Computed values

Cr3Pb [Pm-3n] by r2SCAN (remark: doubtful) => K_0 200 GPa